First-principles data

r2SCAN gives F9Ir2Pd (space group P321, #150) a ρλ figure of merit along the worst transport axis of 157 ×10⁻¹⁶ Ω m² and a transport spin polarization of -100 %.
r2SCAN gives Mg2Rh3Zr2 (space group R-3m, #166) a ρλ figure of merit along the worst transport axis of 22.5 ×10⁻¹⁶ Ω m².
r2SCAN predicts that Al3Ca2Cu7 (space group P2/m, #10) has a ρλ figure of merit along the worst transport axis of 14.5 ×10⁻¹⁶ Ω m².
r2SCAN predicts that Ti4CrPd3 (space group P4/mmm) has a ρλ figure of merit along the worst transport axis of 19.6 ×10⁻¹⁶ Ω m² and a transport spin polarization of -6 %.
r2SCAN predicts that ordered SrIn0.5Al1.5 (space group Cm, #8) has a ρλ figure of merit along the worst transport axis of 75.1 ×10⁻¹⁶ Ω m².
r2SCAN predicts that Ru2ScTa (space group P4/mmm, #123) has a ρλ figure of merit along the worst transport axis of 21.2 ×10⁻¹⁶ Ω m².
r2SCAN predicts that Al4Zn (space group R-3m, #166) has a ρλ figure of merit along the worst transport axis of 6.66 ×10⁻¹⁶ Ω m².
r2SCAN gives MoNb4Ta3 (space group P4/mmm, #123) a ρλ figure of merit along the worst transport axis of 6.81 ×10⁻¹⁶ Ω m².
r2SCAN gives AlPtScSi (space group Cmc2_1, #36) a ρλ figure of merit along the worst transport axis of 26.9 ×10⁻¹⁶ Ω m².
r2SCAN predicts that Nb2NiZn3 (space group P63/mmc) has a ρλ figure of merit along the worst transport axis of 16.9 ×10⁻¹⁶ Ω m² and a transport spin polarization of 30 %.
r2SCAN gives AuCu2Mg8 (space group C2/m, #12) a ρλ figure of merit along the worst transport axis of 14.7 ×10⁻¹⁶ Ω m².
r2SCAN gives AlB2-type DyGa2 a ρλ figure of merit along the worst transport axis of 18.2 ×10⁻¹⁶ Ω m².
r2SCAN predicts that shandite-type Pb2Pd3Se2 has a ρλ figure of merit along the worst transport axis of 45.0 ×10⁻¹⁶ Ω m².
r2SCAN gives MnRh2Sc (space group P4/mmm, #123) a ρλ figure of merit along the worst transport axis of 14.4 ×10⁻¹⁶ Ω m² and a transport spin polarization of -14 %.
r2SCAN gives Zr2Cu2In (space group P42/mnm) a ρλ figure of merit along the worst transport axis of 42.0 ×10⁻¹⁶ Ω m² and a transport spin polarization of -12 %.
r2SCAN predicts that Au4HfPd2 (space group C2/m, #12) has a ρλ figure of merit along the worst transport axis of 21.2 ×10⁻¹⁶ Ω m².
r2SCAN predicts that Bi2CrZr4 (space group I4/mcm, #140) has a ρλ figure of merit along the worst transport axis of 138 ×10⁻¹⁶ Ω m² and a transport spin polarization of 96 %.
r2SCAN predicts that MgPdZr (space group P-62m, #189) has a ρλ figure of merit along the worst transport axis of 22.3 ×10⁻¹⁶ Ω m².
r2SCAN predicts that Co2HfGa (space group P4/mmm) has a ρλ figure of merit along the worst transport axis of 21.8 ×10⁻¹⁶ Ω m² and a transport spin polarization of 87 %.
r2SCAN predicts that La3Cu2Sn4 (space group C2/m) has a ρλ figure of merit along the worst transport axis of 52.0 ×10⁻¹⁶ Ω m².
r2SCAN predicts that MgPtSi (space group Pnma, #62) has a ρλ figure of merit along the worst transport axis of 34.7 ×10⁻¹⁶ Ω m².
r2SCAN gives Co2CuGeSn (space group Pmma, #51) a ρλ figure of merit along the worst transport axis of 26.6 ×10⁻¹⁶ Ω m² and a transport spin polarization of 20 %.
r2SCAN gives MnNiAl2 (space group P4/mmm) a ρλ figure of merit along the worst transport axis of 9.87 ×10⁻¹⁶ Ω m² and a transport spin polarization of 35 %.
r2SCAN gives La5Zn2Ga (space group I4/mcm) a ρλ figure of merit along the worst transport axis of 51.9 ×10⁻¹⁶ Ω m² and a transport spin polarization of -6 %.
r2SCAN gives Pd5Pt5Ti2 (space group C2/m, #12) a ρλ figure of merit along the worst transport axis of 17.8 ×10⁻¹⁶ Ω m².
r2SCAN predicts that GaRh2Sr2 (space group Immm, #71) has a ρλ figure of merit along the worst transport axis of 30.1 ×10⁻¹⁶ Ω m².
r2SCAN predicts that TaMn2B4 (space group Immm) has a ρλ figure of merit along the worst transport axis of 17.9 ×10⁻¹⁶ Ω m² and a transport spin polarization of -13 %.
r2SCAN+rVV10 gives Ta3WTe2S6 (space group Imm2) a ρλ figure of merit along the worst transport axis of 926 ×10⁻¹⁶ Ω m².
r2SCAN gives OScTi (space group P4/nmm, #129) a ρλ figure of merit along the worst transport axis of 33.0 ×10⁻¹⁶ Ω m².
r2SCAN+rVV10 gives Ba2In2Bi2Sb (space group C2/m) a ρλ figure of merit along the worst transport axis of 306 ×10⁻¹⁶ Ω m².
r2SCAN gives Hf3N2Sn (space group P6_3/mmc, #194) a ρλ figure of merit along the worst transport axis of 24.1 ×10⁻¹⁶ Ω m².
r2SCAN+rVV10 gives AmO8Tc2 (space group P-3m1, #164) a ρλ figure of merit along the worst transport axis of 457 ×10⁻¹⁶ Ω m² and a transport spin polarization of 100 %.